At the r2SCAN level, Ge on Si's site next to interstitial H in diamond cubic Si in Fd-3m (charge +1, nearly C3v symmetry, atom: the defect's H, with 1 Si and 1 Ge as neighbours) (remark: the structure may be metastable in r2SCAN) shows a ∠Si–H–Ge of 178 degrees.